DFT results

With r2SCAN+rVV10, we obtain for one platinum atom adsorbed on a graphene sheet a nearest-neighbor C distance at the lowest-energy site of 2.07 Å, an adsorption height at the most stable site, measured from the clean surface's topmost atom of 2.22 Å, a Bader charge at the preferred adsorption site of 0.02 e and a magnitude of the Hirshfeld atomic spin population N↑ − N↓ of the adatom at the minimum-energy site of 0.00 μ_B.